DFT results

Si, Ge_{i} center, charge +1, spin 1/2, about C3v symmetry, nucleus: Si with 4 Si at 2.38 to 2.40 Å and 1 Ge at 2.71 Å, 2.71 Å from the atom with the most spin; PBEsol on HSE06 geometries (remark: this charge is never the stable one; probably depends on the cell's size); site spin magnetisation (Voronoi-cell integration) 0.019 electrons
a-InGaZnO (In:Ga:Zn = 4:1:1), O atom (neighbours Ga at 1.86 Å (which has 4 O), Zn at 2.12 Å (4 O), In at 2.16 Å (5 O), Zn at 2.18 Å (4 O); 2.54 Å from the defect) at an O vacancy (charge +2; the missing O was bonded to 1 In, 1 Ga and 2 Zn; nearest metals In at 2.3 Å, Zn at 2.4 Å, Zn at 2.5 Å, Ga at 3.1 Å and Zn at 3.2 Å); r²SCAN with half a core hole (remark: such values missed their lab check; a learned potential made the glass; includes a lasting rearrangement of the glass); O K-edge NEXAFS onset shift referenced to the same atom without the defect -0.51 eV; O K-edge absorption centroid shift relative to the same atom without the defect -0.09 eV
a-TiO2 with a surface OH coverage of 4.1 per nm², reaction O-H* + HfCp2Cl2 → O-Hf(C5H5)Cl2* + CpH (with further changes of bonds; HfCp2Cl2 = dichlorobis(cyclopentadienyl)hafnium), 1.46 nm² slab cell, gas phase at 10 Pa; transition-state theory on optB88-vdW//r²SCAN+rVV10 (remark: r2SCAN+rVV10 missed its lab check on sticking probabilities; one patch of a glass that a learned potential made; with estimated vibrations); log10 of the forward rate constant from the adsorbed state (s⁻¹) at 250 °C 6.3
the reaction Al(CH3)3Cl* + RuCl3* → Al(CH3)2Cl* + Ru(CH3)Cl3* on Ru(0001); optB88-vdW//rev-vdW-DF2 (remark: the same calculation in rev-vdW-DF2 missed its lab check; a bond is so stretched that an adsorbate may be little more than its pieces; the barrier may be far too high, as the path may not begin at the reactant's lowest pose; the path may not begin at the reactant's pose; only an estimate, as no saddle converged); activation energy E_a (reference: reactants adsorbed separately) 1.27 eV
rupture of the Si–O linkage of SiF3-OSi(OH)3 (a molecular model of SiO2) on attack by HF together with HCl in water, 3 additional explicit water molecules, 1 M preassociated etchant, associative pathway; ωB97M-V/C-PCM//B3LYP-D4 (remark: this method missed its lab check; in ωB97M-V/SMD it lies below a neighboring minimum, so is no barrier from that side); G_rel of the 3rd TS (H transfer, T = 25 °C, zero at separated reactants) 28.1 kJ mol⁻¹
reaction [RhCl(CO)2]2(g) → 2 Rh(s) + 2 C(s) + 2 CO2(g) + Cl2(g); RPBE//rev-vdW-DF2 (remark: this method missed its lab check, putting depositions too far uphill); reaction energy (electronic) 0.87 eV; Gibbs free energy change at 200 °C for gaseous reactants and products each at 1 bar -0.01 eV; Gibbs free energy change at 300 °C for gaseous reactants and products each at 1 bar -0.19 eV; Gibbs free energy change at 400 °C for gaseous reactants and products each at 1 bar -0.35 eV
AlMe3 adsorbed on α-cristobalite SiO2(101) with 4.9 Si-H per nm², not dissociated, surface concentration 0.61E14 cm-2; rev-vdW-DF2//r²SCAN+rVV10 (remark: not checked against measurements); adsorption energy referenced to half a gas-phase Al2Me6 dimer -0.03 eV
AlH2(CH3) adsorbed on NiAl(110) exposing both Al and Ni atoms; rev-vdW-DF2 (remark: this method missed its lab check); energy of adsorption (negative = exothermic) -2.17 eV; formation energy with Al(s), CH4(g) and H2(g) as reference states -0.58 eV